| Formula | Symmetry | Case | Method | Remark | Result |
|---|---|---|---|---|---|
| an O vacancy holding one H in amorphous In-Zn oxide (In:Zn = 1:3) | - | charge +1, with H bonded to Zn at 1.60 Å, Zn at 1.82 Å, and 2.67 Å from the nearest O | r2SCAN | a learned potential made the glass; this method's wavenumbers just missed their lab check | highest harmonic wavenumber of H 1594 cm-1; Bader charge of H -0.42 e |
| zinc-blende indium phosphide | No. 216 | oxygen interstitial defect | DD-RSH-CAM | a further charge may be stable; a lower state may be missing; this method missed its lab check | only stable charge 0.00 e |
| GaN | P63mc | wurtzite structure, in tension along [2-1-10], other stresses relaxed | r2SCAN | - | volume change (at 1% tensile strain) 0.5 %; volume change (at 2.5% tensile strain) 1.2 %; volume change (at 5% tensile strain) 2.4 %; volume change (at 7.5% tensile strain) 3.4 %; volume change (at 10% tensile strain) 4.4 %; volume change (at 12.5% tensile strain) 5.3 % |
| standard-density a-SiO2 network prepared by the bond-switch technique | - | one H2O molecule, bottleneck geometry for a single cell: centre to nearest atom of the empty glass 2.47 Å, shortest guest–glass separation H···O 1.75 Å | PBE0-D3(BJ) on r²SCAN+rVV10 geometries | not checked against measurements; the glass is a bond-switching model; a lower path may be missing | barrier to permeation (highest point of the easiest path through the glass, relative to the free gas) -0.04 eV; barrier to diffusion (highest point of the easiest path through the glass, relative to the lowest site) 0.40 eV |
| unsupported 6-cation-layer ZrO2 (100) slab cleaved from the monoclinic P21/c phase | - | both surfaces substituted, each with 1 × (3 O → 2 N) per 28 Å² | r²SCAN+rVV10 | not checked against measurements | mean bond length of N bound to 4 cations (at the surface) 2.12 Å; mean Bader charge of N bound to 4 cations (at the surface) -1.66 e; mean bond length of O bound to 2 cations (at the surface) 2.03 Å; mean Bader charge of O bound to 2 cations (at the surface) -1.29 e; mean bond length of O bound to 4 cations (at the surface) 2.23 Å; mean Bader charge of O bound to 4 cations (at the surface) -1.40 e |
| wurtzite GaN with Sr on 8.33% of the cation sites and Ti on 8.33% of the cation sites | - | stress-free, one quasi-random Ga40Sr4Ti4N48 cell | r²SCAN+rVV10 | - | mean Born effective charge of N (perpendicular to c) -2.74 e; mean Born effective charge of N (along c) -2.90 e |
| clean 2×1 surface of pseudomorphic Si0.5Ge0.5(001) with the Si in-plane lattice parameter (in-plane strain −2.0%) | - | reaction SiH2Cl2(g) → SiHCl2* + H* (dissociative adsorption; SiHCl2 goes to the Si atom and H to the Ge atom) at the two atoms of one dimer (bare Si and bare Ge), 2.36 nm² surface cell | r²SCAN+rVV10 | one random arrangement of the alloy | Si-Si distance at the transition state (a bond that the reaction forms) 2.71 Å; H-Ge distance at the transition state (a bond that the reaction forms) 1.76 Å; Si-H distance at the transition state (a bond that the reaction breaks) 1.62 Å; lower bound on the transition state's imaginary frequency 85 cm-1 |
| reaction Rh(C2H4)2(acac)* → Rh(C2H4)2* + acac* on Rh(211) precovered with 11.2 B per nm² | - | 1.78 nm² cell, acac: acetylacetonate | harmonic transition-state theory on r²SCAN+rVV10//rev-vdW-DF2 | the same calculation in rev-vdW-DF2 missed its lab check on clean surfaces' barriers; DFT didn't follow the whole path; the slab's lower magnetic state isn't used; may be too fast, as any rise to the separated fragments isn't counted | log10 of the forward rate constant in s⁻¹ (200 °C) 6.8; log10 of the forward rate constant in s⁻¹ (300 °C) 8.0; log10 of the forward rate constant in s⁻¹ (400 °C) 8.8; log10 of the reaction probability per collision from the gas (300 °C) 0.0 |